First-principles data

Task: estimate the r2SCAN meta-GGA result for La2MnZnN (P4/mmm, #123).
Answer: magnetic moment 0.00 μB/atom

Task: estimate the r2SCAN meta-GGA result for Ba2MnPd4As3 (P-4m2, #115).
Answer: magnetic moment 0.00 μB/atom